Computed values

rev-vdW-DF2 run on K4H4TeS3 (space group P1) (remark: doubtful: it includes the strain energy of another functional's geometry) finished: ΔE_mix vs. P1 KHTe and P1 KHS = 9.389 meV per atom
HISS run on K2H2TeS (space group Cm) (remark: doubtful) finished: ΔE_mix vs. P1 KHTe and P1 KHS = 11.59 meV per atom